Simulation summary

Task: estimate the PBE+D3(BJ) result for a neutral Ti vacancy in FeOCl-type titanium nitride bromide (calculated in a cell of 24 atoms).
Answer: avg. 1NN radial relaxation around the defect (+ outward, − inward) 0.112 angstrom and largest host-atom relaxation distance 0.204 angstrom